DFT results

According to optB88-vdW//PBE0-D3(BJ), the gas-phase reaction CHCF → CCF + H has a Δ_rH(298 K) of 539.7 kJ/mol.

According to PBEsol+SOC + Landauer transport, the Σ59 (553)[1-10] symmetric tilt grain boundary in bcc W (remark: the same calculation in r2SCAN missed its lab check) has a specific resistance (resistance × area) of 1.72 fΩ m², a R̄ of 57.4 % and a Landauer G/A of 0.3340 ×10¹⁵ S/m².

At the r²SCAN+rVV10 level, polar orthorhombic (Pca21) ZrO2 with Gd on 12.5% of the cation sites, Ti on 6.25% of the cation sites and compensating vacancies on 3.12% of the O sites (stress-free, one quasi-random Zr26Gd4Ti2O62 cell, uniform polarization reversal with oxygen crossing the cation planes, through Pbcm) (remark: this method missed its lab check; the polar phase is strongly distorted; real films switch at far lower fields) shows an intrinsic coercive field from the maximum slope of the switching path, forward of 15.0 MV/cm and an E_c,int from the path's maximum slope, backward direction of 21.2 MV/cm.

At the PBEsol on HSE06 geometries level, P incorporated on the Ga sublattice in gallium monoarsenide (charge +1, spin 1/2, about C3v symmetry, nucleus: P with 4 As at 2.42 to 2.46 Å, part of the defect, 2.46 Å from the atom with the most spin) (remark: the isotropic part lacks core polarization; in a test radical the isotropic part was over 25% off the all-electron value) shows an isotropic ³¹P hyperfine coupling constant of 2391 MHz and a b(³¹P) (A∥ = a + 2b) of 6.64 MHz.

At the ωB97M(2)//PBE0-D3(BJ) level, the gas-phase reaction Pt(CH3)2(CO)2 → Pt(CH3)(CO)2 + CH3 (remark: not checked against measurements) shows a Δ_rH(298 K) of 284.6 kJ/mol.

According to B3LYP-D4/C-PCM with 12 explicit outer waters, [RhCl5(H2O)]²⁻ dissolved in water (octahedral, singlet) has an average first-shell Rh–Cl distance of 2.388 Å, an average rhodium–water bond length of 2.126 Å, a number of solute–outer water hydrogen bonds with the solute as donor of 2 and a number of H-bonds accepted from outer-shell waters of 9.

According to PBE0-D3(BJ)//ωB97X-D3(BJ), an intermediate of the gas-phase ligand exchange Mo(CH2CHCH2)Cp(CO)2 + AlCl3 → Mo(CH2CHCH2)Cl(CO)2 + AlCpCl2 (singlet, with both the old and the new bonds) (remark: not checked against measurements) has a ΔH(298 K) relative to separated reactants of -5.2 kJ/mol.

According to r²SCAN+rVV10//rev-vdW-DF2, the reaction 6 MoOCl3(g) → Mo(s) + 4 MoOCl4(g) + MoO2Cl2(g) (remark: this method missed its lab check, putting depositions too far uphill) has an electronic energy change of the reaction, ΔE of -0.24 eV, a reaction free energy at 200 °C with each gas at 1 bar of 1.70 eV, a reaction free energy at 300 °C with each gas at 1 bar of 2.09 eV and a reaction free energy at 400 °C with each gas at 1 bar of 2.48 eV.

At the RPBE level, Ni incorporated on the Ti sublattice in titanium trialuminide (#139) (D022 structure) (remark: not checked against measurements) shows a relative formation energy of Ni (most stable site = 0) under extreme Al-rich conditions, at which a native defect forms at no energy cost of 0.00 eV, a relative formation energy of Ni (most stable site = 0) under extreme Ti-rich conditions, at which a native defect forms at no energy cost of 1.00 eV and a relative formation energy of Ni (most stable site = 0) at chemical potentials midway between the two limits of 0.00 eV.

According to HSE06, vanadium (V, which isn't a vacancy) on Si's site in α-quartz SiO2 (P3221) (charge -1, spin 1, about C2 symmetry, nucleus: O with 1 Si at 1.58 Å and 1 V at 1.86 Å, 1.86 Å from the atom with the most spin, mean of 4 alike) has a p contribution to the site's PAW-sphere spin magnetisation of 0.011 electrons.

At the PBE0-D3(BJ) level, the gas-phase reaction ZrF4(OH2) → ZrF4 + H2O shows a Zr-O bond length to the leaving ligand in the reactant of 2.394 Å, a total Wiberg-Mayer bond index to the leaving ligand of 0.24, a relaxed force constant of the breaking bond of 62 N/m, a sum of Bader atomic charges over the leaving ligand in the reactant of 0.05 e and an electronic dissociation energy with fragments kept at their geometries in the reactant of 88 kJ/mol.

According to r²SCAN, wurtzite Al0.75Sc0.25N with Y on 8.33% of the cation sites ((0001) film at -1% biaxial strain, one quasi-random Al32Sc12Y4N48 cell, single domain) (remark: not checked against measurements) has an e33 of 2.05 C m⁻², an e31 of -0.74 C m⁻², an e15 of -0.37 C m⁻² and an effective piezoelectric stress coefficient e31,f of a clamped film of -1.81 C m⁻².

At the CCSD(T)//ωB97X-D3(BJ) level, the gas-phase addition MoO2I2 + N2H4 → MoO(NH2NH)(OH)I2 (remark: not checked against measurements; its basis overbinds saddles with such heavy atoms, so the barrier is probably too low) shows a Δ‡H at 298 K (singlet PES, referenced to separated reactants) of 56.0 kJ/mol.

According to ωB97M-V//ωB97X-D3(BJ), the gas-phase dissociation Ta(NEt)Cl3 → TaCl3 + NEt (remark: not checked against measurements; a ground state's spin is unsure; spin-contaminated) has a bond dissociation energy (BDE) at 0 K of 5.94 eV.

At the harmonic transition-state theory on r²SCAN+rVV10//rev-vdW-DF2 level, the reaction Rh(acac)(cod)* → Rh(CH3C(O)CHC(CH2)O)(cod)* + H* on Rh(111) (acac: acetylacetonate, cod: 1,5-cyclooctadiene) (remark: the same calculation in rev-vdW-DF2 missed its lab check on barriers; the slab's lower magnetic state isn't used) shows a log10 k_f(200 °C) in s⁻¹ of 10.1, a log10 k_f(300 °C) in s⁻¹ of 10.6, a log10 k_f(400 °C) in s⁻¹ of 11.0, a log10(k_rev/s⁻¹) at 300 °C, per site at unit coverages of 6.1 and a log10 of the reaction probability per incident gas molecule at 300 °C of 0.0.

According to DD-PBE0, amorphous indium zinc oxide (In:Zn = 5:1 in atomic ratio) with interstitial hydrogen (remark: a learned potential made the glass; the activation energy is too high, to judge by measurements) has a sample-to-sample standard deviation of the long-range migration barrier out of the deepest site, charge state +1 of 0.14 eV.

According to PBEsol, a 3-atom Ru cluster on β-Si3N4(10-10) with 4.5 NH2 and 4.5 NH per nm² (unreacted with the surface) (remark: the same calculation in r2SCAN+rVV10 missed its lab check; may include a change of the surface itself; rests on an intact structure that is metastable against reacting with the surface) has an energy of the heaped or upright form less the flat-lying form of 0.04 eV.

At the r²SCAN+rVV10 level, the ligand transfer F* + SiCl2(CH3)2 → Cl* + SiFCl(CH3)2, which hands Cl to a top Al atom (originally bonded to 2 O and 2 F) on fluorinated α-Al2O3(0001), θ(F) = 10.2 nm⁻² (1.37 nm² cell) (remark: not checked against measurements; the starting site has a lower form) shows an adsorption energy before reaction (negative if bound) of -0.68 eV, a ΔE (separated reactants → separated products) of -0.27 eV, an E(adsorbed products) − E(separated reactants) of -0.74 eV and an E_des of the gaseous product of 0.47 eV.

At the RPBE//rev-vdW-DF2 level, HCN adsorbed at the (011) face of IrSi with Si termination (axis convention b < a < c) (remark: the same calculation in rev-vdW-DF2 missed its lab check) shows an E_ad (negative = bound) of -0.68 eV and a formation energy relative to CH4(g), NH3(g) and H2(g) of 2.52 eV.

At the r²SCAN+rVV10 level, the etch step *PH + HBr(g) → Br (on 2 In) + *PH-H (HBr splitting its H-Br bond) on InP(100)-(2×2), ending in P dimers with one H each (1.39 nm² cell) shows a P-H separation at the saddle point (bond formed in the reaction) of 1.80 Å, a Br-H separation at the saddle point (bond broken in the reaction) of 1.64 Å and a lower limit of the imaginary vibrational frequency at the transition state of 255 cm^-1.

According to TASK, an O vacancy near the interface of GeO2 on Ge(001) (0.1 Å into the amorphous GeO2 from interface 2, at a site bonded to 2 Ge) (remark: one site in one model; one charge is only metastable; the same calculation in HSE06 missed its lab check) has a trap energy E_T − E_V for the 0/-1 transition, referenced to the Ge valence band of 1.89 eV and a trap energy E_T − E_V for the 0/-2 transition, referenced to the Ge valence band of 1.30 eV.

At the HSE06 level, interstitial F in amorphous In-Ga-Zn oxide (In:Ga:Zn = 2:1:1) (at a site where it rests at charge -1 as a fluoride ion, with F bonded to Ga at 2.05 Å, In at 2.41 Å, Fermi level at the conduction band minimum, against ½F2) (remark: a learned potential made the glass; not checked against measurements; one site in one model) shows an energy required to form the defect in charge state -1 of -2.51 eV.

At the transition-state theory on rev-vdW-DF2//r²SCAN+rVV10 level, the reaction Hf(NMe2)4 → Hf(NMe2)3* + NMe2* (Hf(NMe2)4 = tetrakis(dimethylamido)hafnium) at a full inhibitor layer of acetylacetone (enol) (bound by Hacac → C5H7O2* + ½ H2; 2.7 per nm²) on clean Co(0001) (1.47 nm² cell, gas at 10 Pa) (remark: not checked against measurements; a structure isn't fully relaxed; from a constrained structure, not a true saddle; with estimated vibrations) shows a log10[k(250 °C)/s⁻¹] for the adsorbed precursor state reacting of -26.4.

According to RPBE, Cr incorporated on the Ti sublattice neighboring a Ti vacancy in C54 titanium disilicide (#70) (in the lowest form on its migration path) (remark: a rival form or path lies close; not checked against measurements) has a lowest principal elastic dipole moment (positive sign: defect expands the lattice) of -12.3 eV, a middle principal value of the elastic dipole tensor P_ij (positive = expands the crystal) of -10.1 eV and a P_1 (elastic dipole principal values ordered P_1 ≥ P_2 ≥ P_3, positive for dilatation of the crystal) of -7.0 eV.